First-principles data

Calculations on ideal, defect-free bcc Mo (uniaxial tensile strain perpendicular to (110) at 0 K, no Poisson contraction or shear, minimal cell precluding slip, positive in tension) with PBEsol yield a normal stress (at 0% strain) of -0.2 GPa, a normal stress (at 3% strain) of 11.8 GPa, a normal stress (at 6% strain) of 21.4 GPa, a normal stress (at 9% strain) of 28.9 GPa, a normal stress (at 12% strain) of 34.8 GPa and a normal stress (at 15% strain) of 39.1 GPa. With PBEsol, we obtain for Zr substituting for Ni at the Σ5 (310)[001] symmetric tilt grain boundary in CsCl-type NiAl (boundary area 0.52 nm² per zirconium atom, laterally clamped tension normal to the boundary at 0 K, bicrystal with 112 sites, least width 5.7 Å, boundary spacing 13 Å, clean bicrystal length as gauge length, tension counted positive) a normal stress (at 0% strain) of -4.6 GPa, a normal stress (at 3% strain) of 2.4 GPa, a normal stress (at 6% strain) of 7.6 GPa, a normal stress (at 9% strain) of 12.0 GPa, a normal stress (at 12% strain) of 15.6 GPa and a normal stress (at 15% strain) of 18.2 GPa. With RPBE, we obtain for the Σ13 (320)[001] symmetric tilt grain boundary in fcc Cu (pulled along its normal at 0 K with the lateral lattice held, 50-site bicrystal 3.6 Å across at its narrowest with boundaries 13 Å apart, 450 eV cutoff, strain counted from the clean bicrystal's length, tension positive) a normal stress (at 14.25% strain) of 13.2 GPa.